DFT results

At the optB88-vdW//rev-vdW-DF2 level, the reaction WOF4(g) + 2 Al(CH3)3(g) → W(s) + 2 Al(CH3)F2(g) + CO(g) + 3 CH4(g) (remark: this method missed its lab check, putting depositions too far uphill) shows an E$_{elec}$(products) − E$_{elec}$(reactants) of -3.19 eV, a Gibbs free energy of reaction at 200 °C and 1 bar partial pressure of each gas of -4.86 eV, a Gibbs free energy of reaction at 300 °C and 1 bar partial pressure of each gas of -5.20 eV and a Gibbs free energy of reaction at 400 °C and 1 bar partial pressure of each gas of -5.53 eV.
At the rev-vdW-DF2 level, the deposition of solid Co from one Co(CH$_2$CHCH$_2$)(CO)$_3$(g) and 3 O$_2$(g), releasing 3 CO$_2$(g), 3 CO(g) and 5/2 H$_2$(g) (remark: this method missed its lab check, putting depositions too far uphill) shows an E$_{elec}$(products) − E$_{elec}$(reactants) of -9.40 eV, a Gibbs free energy of reaction at 200 °C and 1 bar partial pressure of each gas of -12.58 eV, a Gibbs free energy of reaction at 300 °C and 1 bar partial pressure of each gas of -13.14 eV and a Gibbs free energy of reaction at 400 °C and 1 bar partial pressure of each gas of -13.70 eV.
At the rev-vdW-DF2 level, the reaction Ir(CH2CHCH2)(CO)3(g) + 17/2 O3(g) → Ir(s) + 3 CO2(g) + 3 CO(g) + 17/2 O2(g) + 5/2 H2O(g) (remark: this method missed its lab check, putting depositions too far uphill) shows an E$_{elec}$(products) − E$_{elec}$(reactants) of -27.27 eV, a Gibbs free energy of reaction at 200 °C and 1 bar partial pressure of each gas of -32.30 eV, a Gibbs free energy of reaction at 300 °C and 1 bar partial pressure of each gas of -33.36 eV and a Gibbs free energy of reaction at 400 °C and 1 bar partial pressure of each gas of -34.38 eV.
At the rev-vdW-DF2 level, the reaction 2 Ni(acac)2(g) + 7/2 [AlCl3]2(g) + 13/2 H2(g) → Ni2Al3(s) + 4 Al(acac)Cl2(g) + 13 HCl(g) (acac: acetylacetonate) (remark: this method missed its lab check, putting depositions too far uphill) shows an E$_{elec}$(products) − E$_{elec}$(reactants) of 4.41 eV, a Gibbs free energy of reaction at 200 °C and 1 bar partial pressure of each gas of 0.74 eV, a Gibbs free energy of reaction at 300 °C and 1 bar partial pressure of each gas of -0.01 eV and a Gibbs free energy of reaction at 400 °C and 1 bar partial pressure of each gas of -0.75 eV.
According to optB88-vdW//rev-vdW-DF2, the reaction 1/2 [Al(N(CH3)2)3]2(g) + 1/4 [CuCl]4(g) → Cu(s) + Al(N(CH3)2)2Cl(g) + CH3NCH2(g) + 1/2 H2(g) (remark: this method missed its lab check, putting depositions too far uphill) has an E$_{elec}$(products) − E$_{elec}$(reactants) of 1.23 eV, a Gibbs free energy of reaction at 200 °C and 1 bar partial pressure of each gas of -0.35 eV, a Gibbs free energy of reaction at 300 °C and 1 bar partial pressure of each gas of -0.64 eV and a Gibbs free energy of reaction at 400 °C and 1 bar partial pressure of each gas of -0.93 eV.